Simulation summary

compound  symmetry  system  method  lowest optical phonon frequency at Γ (imaginary shown as negative) [cm^-1]
NaNiCl₃ (sodium nickel chloride)  R3̄  -  HISS  105.6
cubic perovskite BaMoO3  Pm-3m  +1.2% biaxial strain in the (001) plane  PBEsol+U  131.1
Zn₂SeCl₂  P3̄m1  lattice fixed to that of Zn₂SCl₂  HSE06+D3  77.43
LaYRu₂Co₂B₄  C222  -  DFT-r2SCAN  108.7